DFT results

formula & symmetry & case & method & remark & result \\
\hline
TaWRu & Amm2 & - & r2SCAN & - & ρ_calc 16.28 g/cc; nearest-neighbor distance averaged over all atoms 2.676 angstrom; a-axis lattice constant 3.153 angstrom; length of lattice vector b 4.423 angstrom; lattice parameter c 13.63 angstrom; average of the 8 shortest interatomic distances from the Ru site 2.761 angstrom \\
Zr3PbO8 & P-43m & - & PBE0 & - & calculated E_g (direct) 4.654 eV \\
Tl3H2F & Immm & at 1.5 GPa & MACE-MPA-0 (machine-learned potential) & - & V/N 19.8 Å3/atom \\
BaSrSTe & R3m & - & optPBE-vdW & - & V/N 35.5 Å3/atom \\
Nb10FeRe & I4/mmm & - & r2SCAN & without LO-TO splitting & highest phonon wavenumber at q = 0 (without LO–TO splitting) 245 cm-1 \\
CsLiCdSe2 & I-4m2 & - & PBEsol & - & calculated E_g (direct) 1.654 eV \\
Mg2Y3Zn & P-3m1 & - & r2SCAN & - & ab-plane electron-phonon resistivity at room temperature 51.07 μΩ-cm; phonon contribution to the c-axis resistivity at room temperature 55.19 μΩ-cm; EPC constant λ 0.513; mean free path of electrons at room temperature 2.939 nm \\
ScAgZnAl & F-43m & +2% biaxial strain in the (001) plane & OFR2 & - & V/N 16.8 Å3/atom \\
CsNaCd2Sb2 & P-3m1 & - & SevenNet-l3i5 (machine-learned potential) & without LO-TO splitting & highest phonon wavenumber at q = 0 (without LO–TO splitting) 128 cm-1 \\
MgLaPd2Ga & I-4m2 & - & MACE-MPA-0 (machine-learned potential) & without LO-TO splitting & highest phonon wavenumber at q = 0 (without LO–TO splitting) 232 cm-1 \\
YIn & R-3m & - & PBEsol & - & shear sound speed (polycrystalline) 1.923 km/s; elastic Debye temperature θ_D 218.2 K \\
HgAsP & R3m & - & PBEsol & without LO-TO splitting & highest phonon wavenumber at q = 0 (without LO–TO splitting) 416 cm-1 \\